1. GaGeTe [R-3m], at 600 K: r2SCAN+rVV10 median mean free path of heat carriers 49 nm, median velocity of the phonons responsible for heat conduction 1.9 km s⁻¹, thermal-conductivity-weighted median phonon lifetime 25 ps
2. Ba₄ZrO₆ [R3̄c]: r2SCAN rms thermal displacement of Ba atoms parallel to c at 298 K 0.093 angstrom, rms vibrational amplitude of barium in a direction perpendicular to c at 298 K 0.098 angstrom, rms thermal displacement of Zr atoms parallel to c at 298 K 0.067 angstrom, rms vibrational amplitude of zirconium in a direction perpendicular to c at 298 K 0.074 angstrom, rms thermal displacement of O atoms parallel to c at 298 K 0.097 angstrom, rms vibrational amplitude of oxygen in a direction perpendicular to c at 298 K 0.103 angstrom